DFT results

compound; space group; case; method; average DOS within approximately ±0.4 eV of the Fermi level [states/eV per atom]
Ba3TaTi2O9; P2/m; -; GGA-PBEsol; 0.189
LiRh2Si2; P4/mbm; Ge dopant on a Si site, 1 out of 12; GGA-PBE; 0.271
tetragonal WSi2; -; ε_biaxial = +2%, strain plane (001); GGA-PBEsol; 0.127
Mo2WAl; Imm2; -; PW91; 0.701